Simulation summary

Calculations on Cu substituting for Si at the (114)[1-10] symmetric tilt grain boundary in C11b MoSi2 (substituting for Si 0.7 Å from the boundary plane, one solute atom per 0.81 nm²) with DFT (r2SCAN) (remark: not checked against measurements) yield a segregation energy from a substitutional site in bulk MoSi2 (negative if bound) of -0.64 eV.

With DFT (r2SCAN), we obtain for W substituting for Mo at the coincidence interface of tetragonal MoSi2(110) with Ti-terminated TiN(111) (substituting on the most open Mo site, one solute atom per 0.71 nm², matched at 4:9 surface cells, rotated by 0.1°, TiN strained by 0.9% and 0.6%) (remark: not checked against measurements; an idealized interface, with no sites tried inside the TiN) a segregation energy from a substitutional site in bulk MoSi2 (negative if bound) of 0.10 eV.

With DFT (PBEsol), we obtain for Al substituting for Mo at the coincidence interface of tetragonal MoSi2(110) with Ta-terminated WC-type TaN(0001) (one solute atom per 0.71 nm², matched at 4:9 surface cells, rotated by 0.1°, TaN strained by 2.8% and 2.5%) (remark: not checked against measurements; an idealized interface, with no sites tried inside the TaN) a segregation energy from a substitutional site in bulk MoSi2 (negative if bound) (most stable site) of -1.97 eV.